Simulation summary

Q: What does LAK give for a neutral Nb vacancy (site 1 of 2) in TaNb2MoS8 (Pmm2) (24-atom cell, from the pure elements) (remark: doubtful: it includes the strain energy of another functional's geometry)?
A: The defect formation enthalpy ΔH_f is 5.75 eV.

Task: estimate the BLYP result for a neutral O interstitial in Al4 Ga4 N1 P7 (Cm) (32-atom cell, from the pure elements) (remark: doubtful: it includes the strain energy of another functional's geometry).
Answer: defect formation enthalpy ΔH_f -1.78 eV

Q: What does r2SCAN give for a neutral O self-interstitial in Ba3 O1 S2 (P-3m1) (24-atom cell, from the pure elements)?
A: The defect formation enthalpy ΔH_f is -1.02 eV.

Q: What does HSE06 give for neutral Ca on the Mg site in Ba1 Ca1 Mg1 Zn1 (F-43m) (32-atom cell, from the pure elements) (remark: doubtful: it includes the strain energy of another functional's geometry)?
A: The defect formation enthalpy ΔH_f is 0.64 eV.

Task: estimate the SevenNet-0 (machine-learned potential) result for a neutral Ru vacancy defect in C3 Ru2 Ti5 (R-3m) (40-atom cell, from the pure elements).
Answer: defect formation enthalpy ΔH_f 1.91 eV

Q: What does PET-OMAD-S (machine-learned potential) give for neutral Ta on the Zr site in N4 Ta2 Zr1 (Cmcm) (42-atom cell, from the pure elements)?
A: The defect formation enthalpy ΔH_f is 2.04 eV.

Q: What does PBEsol give for a neutral Rh self-interstitial in C2 La1 Rh1 (P41) (32-atom cell, from the pure elements)?
A: The defect formation enthalpy ΔH_f is 1.54 eV.

Q: What does PET-OMat-S (machine-learned potential) give for a neutral Cu vacancy defect in Co7 Cu1 (Fm-3m) (32-atom cell, Cu-rich)?
A: The defect formation enthalpy ΔH_f is 1.48 eV.